DFT results

formula	case	theory	remark	result
dried amorphous SiO2, with strained, exposed Si and 1.4 free OH per nm²	N atom (in C4H10N; bonded to 2 C, and to Si of the surface) of reacted SiH2(NEt2)2 (split into C4H12NSi (on O) and C4H10N (on Si)), coverage 0.69 per nm²	r²SCAN ΔSCF on r²SCAN+rVV10 geometries	its lab check passed, but had no case like this; one small patch, and a learned potential made the glass; the surface is metastable, as it has a lower form; other products may be lower	N 1s core-electron binding energy (CEBE) from the adsorbate-free substrate's vacuum level on a scale anchored to one measured line 403.89 eV
β-Si3N4(0001) with 6.0 NH2 and 6.0 NH per nm²	surface N atom (bonded to 2 Si, and to Hf of the adsorbate; 1.4 Å below the adsorbate-free surface's top heavy atom) beside the adsorbed product of the step Hf-N-H* + SiH2I2 → Hf-N-SiH2I* + HI (earlier: HfCl4 binds at N-H and loses Cl as HCl, then NH3 replaces the grafted group's Cl with NH2, releasing HCl (three times)), coverage 0.67 per nm²	PBEsol ΔSCF on r²SCAN+rVV10 geometries	its lab check passed, but had no case like this; the product may have lower forms	N 1s core-electron binding energy (CEBE) from the adsorbate-free substrate's vacuum level on a scale anchored to one measured line 399.79 eV; N 1s CLS relative to the substrate component -0.77 eV